r²SCAN run on BaF2 (Fm-3m), cleavage on the (100) plane, fluorite type, cut sharing a single atomic layer between the two halves, F termination top and bottom (remark: this cut was chosen for its relaxed work, and a flat one may break fewer bonds) finished: surface broken bond density Db = 52.1 per nm²
r²SCAN run on TiAlN2 (I4_1/amd), P trapped at a vacancy of Al, 3 N adjacent to P, one Ti atom relocated from its regular position to one of the Al sites finished: shortest phosphorus-nitrogen distance = 1.76 angstrom, P offset from the closest perfect-lattice Ti position (a vacancy) = 0.39 angstrom
r2SCAN+rVV10 on rev-vdW-DF2 geometries run on clean rutile SnO2 (110) surface, ordered monolayer of the phosphonic acid C4H11O3P (R-PO(OH)2 → RPO3H* + H*, R = butyl, H* on a surface anion), molecules packed at 4.66 per nm², 2 to a cell (remark: this kind of calculation missed its lab check; sensitive to the slab's thickness; such changes were mostly too negative; not every molecule is bonded to the surface; protons moved, so the layer isn't quite the equation's product) finished: change in work function after coating, taken as the vacuum-level step with band bending neglected = -2.22 eV
rev-vdW-DF2 run on activated complex for nitrogen diffusion into the (110) face of tungsten, N coverage 10.5 nm⁻² (6 per cell), least strongly bound atom between its lowest-energy surface and subsurface (depth ≤ 2.15 Å) sites, others stay on the surface (remark: the saddle leads to a state with another adatom moved) finished: signed vertical distance of N above the clean slab's top atoms = -0.52 angstrom, distance from the nitrogen atom to its nearest tungsten neighbor = 1.92 angstrom, minimum separation between this N and the remaining N adatoms = 2.78 angstrom, Bader charge on N = -1.43 e
TASK on r2SCAN geometries run on Ge (Fd-3m) with Ti on 0.781% of the Ge sites (3.4×10²⁰ cm⁻³), periodic array of neutral dopants, at the undoped r2SCAN lattice, no spin-orbit coupling, conduction band edge taken at L (remark: the same calculation in HSE06 missed its lab check; other states lie between the host-like edges; the band edge that is followed isn't the host's outermost in this method) finished: calculated bandgap shift upon doping, measured between the host-like band edges = 0.107 eV
HSE06 run on 4H-SiC (P6_3mc), F_C-Sc_Si, 4H polytype, C(h) and Si(k) sites, q = +1, S = 1/2, symmetry ~Cs finished: integrated spin density summed over all C sites = 0.23 electrons, integrated spin density summed over all F sites = 0.11 electrons, integrated spin density summed over all Sc sites = 0.10 electrons, integrated spin density summed over all Si sites = 0.56 electrons
LAK on r2SCAN geometries run on amorphous In-Ga oxide (In:Ga = 3:1), O atom (bonded to 3 In; 2.72 Å from the defect) at interstitial H (charge -1; as H on metal; nearest metals In at 1.9 Å, In at 1.9 Å, In at 2.4 Å, In at 3.1 Å and In at 3.2 Å) (remark: such values missed their lab check; a learned potential made the glass; usually not the lowest form at this charge) finished: C_Q(¹⁷O) = 5.71 MHz
DD-PBE0 on HSE06 geometries run on hexagonal GaN, Be_Ga-Fe_Ga, charge 0, spin 3, about C1 symmetry, nucleus: Ga with 4 N at 1.93 to 1.95 Å, 3.16 Å from the atom with the most spin (remark: a state with opposed spins is lower; not HSE06's ground state; the isotropic part lacks core polarization) finished: A_iso(⁶⁹Ga) = -10.0 MHz, axial hyperfine coupling constant b of ⁶⁹Ga (with A∥ = a + 2b) = 0.78 MHz
r²SCAN run on amorphous Ga-Zn-O with Ga:Zn = 5:1, O atom (bonded to 4 Ga; 3.08 Å from the defect) at an O vacancy holding one H (charge -1; as H on metal; the missing O was bonded to 3 Ga; nearest metals Ga at 1.6 Å, Ga at 1.7 Å, Ga at 2.1 Å, Ga at 3.2 Å and Ga at 3.6 Å) (remark: not checked against measurements; a learned potential made the glass; metals trap two of the electrons; without the cell's charged background, about 0.2 eV higher per unit of positive charge; with the core hole its sign may differ) finished: O 1s binding energy shift without final-state effects, relative to the O average in the defect-free film = 0.74 eV, change in the atom's initial-state O 1s binding energy on introducing the defect = -0.10 eV
RPBE run on N diffusion along the coincidence interface of Ru(0001) with Si-terminated 3C-SiC(111), matched at 4:3 surface cells, rotated by 30°, SiC strained by 1.4% and 1.4% (remark: the same calculation in r2SCAN missed its lab check; an idealized interface) finished: Q = E_f + Em along [2-1-10] (E_f = 0 if no defect must form) = 1.69 eV, Q = E_f + Em along [01-10] (E_f = 0 if no defect must form) = 1.69 eV, activation energy difference relative to bulk diffusion, along the easiest direction = 0.81 eV, activation energy in the easiest direction minus the bulk value, plus the segregation energy = -0.97 eV
LAK on r2SCAN geometries run on ZnO:Mo (P63mc, [Mo] = 2.6×10²¹ cm⁻³, 6.25% of Zn sites), dopants neutral and periodically arranged, cell fixed at undoped r2SCAN, Wyckoff site symmetry m, no SOC (remark: the same calculation in HSE06 missed its lab check; another form is close in energy, and other methods may prefer it; the Fermi level is uncertain) finished: Fermi energy referenced to the VBM = 3.087 eV, increase in the optical gap ΔEg,opt = 1.838 eV
HSE06 run on orthorhombic Sb2Se3 (Pnma), W_i (remark: a lower state may be missing; spin-orbit coupling matters here, and is left out; less sure for a partly filled d or f shell; this method missed its lab check) finished: (5+/3+) transition level above the valence band = 0.55 eV, (5+/3+) transition level below the conduction band = 0.89 eV